First-principles data

Formula, System, Method, Remark, Barrier to diffuse 10 Å from its lowest-energy site [eV]
Li_i in a-SiBCN:H (8% H), "charge +1, mean over cells", DD-PBE0 on r2SCAN geometries, not checked against measurements; the glass is a bond-switching model; the guest binds to a flaw of the glass in some cells, 1.24
In_i in a-SiOCN:H (11% H), "charge +1, mean over cells", r2SCAN+rVV10 on r2SCAN geometries, not checked against measurements; the glass is a bond-switching model, 1.27
an extra Co atom in hydrogenated amorphous silicon carbonitride (SiCN:H) with 39% H, "charge 0, mean over cells", r2SCAN+rVV10 on r2SCAN geometries, not checked against measurements; the glass is a bond-switching model, 1.88
Ge interstitial in carbon-doped oxide (SiCOH) with CH3:Si = 2:3, "charge 0, mean over cells", PBEsol on r2SCAN geometries, not checked against measurements; the glass is a bond-switching model; an electronic state is unsure, 2.39
"interstitial K atom in amorphous hydrogenated silicon carbonitride, a-SiCN:H, containing 39 at.% H", "charge +1, mean over cells", PBEsol on r2SCAN geometries, not checked against measurements; the glass is a bond-switching model, 0.79
interstitial Cu in amorphous Sc2O3, "charge 0, mean over cells", r2SCAN+rVV10 on r2SCAN geometries, not checked against measurements; a learned potential made the glass; charge or spin leaves the guest in some cells, 1.33
extra Tl atom in OSG (SiCOH) in which one quarter of the bridges are CH2, "charge +1, mean over cells", r2SCAN+rVV10 on r2SCAN geometries, not checked against measurements; the glass is a bond-switching model, 0.98
interstitial K in amorphous TiSi2O6, "charge +1, mean over cells", r2SCAN+rVV10 on r2SCAN geometries, not checked against measurements; a learned potential made the glass, 1.33